r²SCAN+SOC gives a neutral Au-on-In antisite (5-fold site) in BaAuIn3 (I4mm) (25-atom cell) an average DOS within approximately ±0.4 eV of the Fermi level of 0.432 states/eV per atom.
HISS gives the point defect Pb_In (site 1 of 5) in Cu11In9 (P2/m) (1 of 18 replaced) an average DOS within approximately ±0.4 eV of the Fermi level of 0.206 states/eV per atom.
WC predicts that the point defect Co_Pd in PdCuAl2 (Fm-3m) (1 of 8 replaced) has an average DOS within approximately ±0.4 eV of the Fermi level of 0.239 states/eV per atom.
HSE gives Cu8O7 (I-4m2) an average DOS within approximately ±0.4 eV of the Fermi level of 0.104 states/eV per atom, an electron spin polarization in an energy window around EF of -97.99 % and a highest spin moment of any atom of 0.718 μB.